First-principles data

Formula  Symmetry  Case  Method  Remark  Result
Sr2Ag2Ga  C2/c  (010) surface, 12.1 Å film  DFT (r2SCAN)  -  average nearest-neighbor distance 2.909 Å; film thickness t from the outermost nuclear positions 10.92 Å; shortest nearest-neighbor distance 2.627 Å
zirconium nickel copper silicide (ZrNiCuSi$_{2}$)  I$\bar{4}$m2  -  DFT-PBEsol  -  enthalpy of formation -0.75 eV atom⁻¹
Be2SnSiP4  I-4  (100) surface, 10.5 Å film  r2SCAN+rVV10  -  IP 5.13 eV
barium bismuth oxide (Ba$_{5}$Bi$_{2}$O$_{2}$)  C2/m  -  r2SCAN+D3(BJ)-ATM  -  atomic volume 34.5 Å3/atom
HfVAu4  P4/mmm  (110) surface, 7.4 Å film  hybrid DFT (HSE06)  -  total magnetic moment per atom 0.41 μB/atom
chromium tungsten molybdenum carbide (Cr$_{2}$WMoC$_{4}$)  Pmm2  neutral molybdenum antisite on the tungsten site, relative to the pure elements, supercell of 32 atoms  hybrid DFT (HSE06)  doubtful: it includes the strain energy of another functional's geometry  defect formation energy 0.02 eV
ZrSiP$_{2}$  P1  -  HISS  -  DOS near E$_{F}$ (about ±0.4 eV) 0.048 states/eV per atom
La-Pd-Ga compound La$_{5}$Pd$_{2}$Ga  Fmmm  neutral palladium interstitial, supercell of 32 atoms  HISS  -  DOS near E$_{F}$ (about ±0.4 eV) 0.753 states/eV per atom